Computed values

Formula & Space group & Method & Maximum local magnetic moment [μ_B] & Magnetic polarization J [T] & FM stabilisation energy against the most favourable competing order [meV per magnetic atom] \\
\hline
AgTi2O5 & Cmcm & r²SCAN & 0.31 & 0.00 & -37 \\